Calculated properties

PBEsol on r²SCAN+rVV10 geometries predicts that a rutile TiO2/ZrO2 (001) superlattice (alternating 3 and 3 cation planes, zero stress, space group Amm2, ideal rutile axes with a ≤ b) (remark: not checked against measurements) has a mean Z*_aa(O) of -2.88 e, a mean oxygen dynamical effective charge along the b axis of -2.88 e and a site-averaged BEC of O along c of -3.44 e.
PBEsol on r²SCAN+rVV10 geometries gives the Ca3Zr2O7 member of the Ruddlesden-Popper homologous series ((001) film at 0% biaxial strain, space group Cmc21, the ideal Ruddlesden-Popper cell's axes a ≤ b) (remark: not checked against measurements) a mean Z*_aa(O) of -2.66 e, a mean oxygen dynamical effective charge along the b axis of -2.66 e and a site-averaged BEC of O along c of -2.55 e.